Calculated properties

## rhombohedral LaFeO3
r2SCAN+U results
density: 6.63 g/cm³
energy above competing phases: 6 meV/atom
experiment: LaFeO3 (perovskite, Pnma): density 6.631 g/cm³ (from unit-cell volume)